{"compound": "monoclinic BaSr3Au4Si4", "space_group": "C2/m", "method": "DFT (PBEsol)", "calculated band-gap energy [eV]": 0.00}
{"compound": "tetragonal Ti2Ag", "space_group": "I4/mmm", "system": "uniaxial [001] strain of -2.25%", "method": "HSE06 hybrid DFT", "calculated band-gap energy [eV]": 0.00}
{"compound": "BiOF", "system": "sheet", "method": "r2SCAN meta-GGA", "calculated band-gap energy [eV]": 4.27}
{"compound": "O", "space_group": "C2/m", "system": "at 3 GPa", "method": "TASK", "calculated band-gap energy [eV]": 1.22}
{"compound": "orthorhombic MgAsF5", "space_group": "Immm", "method": "r²SCANh", "calculated band-gap energy [eV]": 3.14}
{"compound": "Ti4CdAg", "space_group": "Pmmn", "method": "r2SCAN meta-GGA", "calculated band-gap energy [eV]": 0.00}
{"compound": "alpha-CO", "system": "under 0.5 GPa", "method": "DD-RSH-CAM", "calculated band-gap energy [eV]": 12.51}
{"compound": "trigonal W2CrSe4Te2", "space_group": "P3m1", "system": "(0001) in-plane biaxial strain of +1.5%, no out-of-plane cell relaxation", "method": "mTASK", "calculated band-gap energy [eV]": 0.56}
{"compound": "orthorhombic AgMnTiS4", "space_group": "Imma", "system": "ε_biax = +3% in the (001) plane", "method": "HSE06 hybrid DFT", "calculated band-gap energy [eV]": 0.00}
{"compound": "Mg2Ni2Al", "space_group": "Immm", "system": "+4.5% shear strain between [001] and [100]", "method": "DFT-LDA", "calculated band-gap energy [eV]": 0.00}
{"compound": "B2 RhAl", "space_group": "Pm-3m", "system": "ε_biax = -2% in the (110) plane", "method": "DFT-LDA", "calculated band-gap energy [eV]": 0.00}
{"compound": "triclinic C6H2B2Cl2O4", "space_group": "P-1", "system": "under 2 GPa", "method": "r²SCAN+D4", "calculated band-gap energy [eV]": 3.45}
{"compound": "HfNb3Si2C6", "space_group": "P3m1", "method": "HSE06 hybrid DFT", "calculated band-gap energy [eV]": 0.00}
{"compound": "cubic RuPtRhAl", "space_group": "F-43m", "method": "DFT (PBEsol)", "calculated band-gap energy [eV]": 0.00}
{"compound": "PbMgS2", "space_group": "Pmmn", "method": "HSE06 hybrid DFT", "calculated band-gap energy [eV]": 1.88}
{"compound": "trigonal MgSnCl6", "space_group": "P312", "method": "DFT (PBEsol)", "calculated band-gap energy [eV]": 1.79}